First-principles data

When NbV₇B₈ (space group No. 5) is calculated with PET-OMat-S (machine-learned potential), the S-wave velocity of the polycrystalline material is 6.068 km s⁻¹ and the θ_D from the mean sound velocity is 940.6 K.